WC-type molybdenum mononitride by MS-B86bl → DOS within ~0.4 eV of E_F 0.555 states/eV per atom
ZrRu2Sn in P4/mmm, No. 123, neutral missing ruthenium atom, 32-atom supercell by PBEsol → calculated energy gap between occupied and unoccupied states 0.000 eV
bismuth indate in Pnma, No. 62, thallium-on-indium substitution, 12.5% Tl-doped by HSE06 → a 6.062 Å, b-axis lattice constant 8.124 Å, c 5.603 Å, average bond length at the dopant site (6 nearest neighbors) 2.261 Å, relative change in volume per atom 0.933 %
CdHg2ZnS4 in I-42m, No. 121 by LDA (remark: doubtful: it includes the strain energy of another functional's geometry) → formation energy -0.52 eV/atom
Ni5Pd3Cu4Sn4 in Pmmm, No. 47 by r2SCAN → DOS within ~0.4 eV of E_F 0.516 states/eV per atom, mixing energy relative to Pd2CuSn and Ni2CuSn in the Pmmm structure 27.46 meV/atom
Cd2HgSeTe2 in Cmc21, No. 36, (010) surface, thickness t = 3.9 Å by HSE06 → surface energy per unit area 0.15 J m⁻²
SnAt2, indium-on-tin substitution in a sheet, 1 out of 12 by HSE06 → calculated largest spacing between adjacent energy levels near the Fermi level 0.767 eV, calculated energy gap between occupied and unoccupied states 0.685 eV, net spin magnetic moment per cell 1 μ_B, maximum spin magnetic moment on a single atom 0.324 μ_B
NbGeAs in P4/nmm, No. 129 by PBEsol+DMFT → largest persistent d-electron local moment in the paramagnet 0.049 μ_B, maximum instantaneous local moment of a d shell 1.710 μ_B
orthorhombic europium(II) iodide in Pbca, No. 61, (001) surface, thickness t = 8.1 Å by r2SCAN → ionization potential 3.24 eV
MoIr3 in P63/mmc, No. 194, (0001) surface, thickness t = 8.7 Å by HSE06 → calculated VBM–CBM gap 0.00 eV
TiCoNiCu in F-43m, No. 216, rhodium-on-nickel substitution, 1 out of 8 by mBEEF (remark: doubtful: it includes the strain energy of another functional's geometry) → ΔE_sub -0.63 eV
Ba2SiO2S2 in P21/m, No. 11, (010) surface, thickness t = 15.1 Å by r²SCAN+D4 (remark: doubtful: the cell isn't fully relaxed) → E_vac − E_CBM 1.98 eV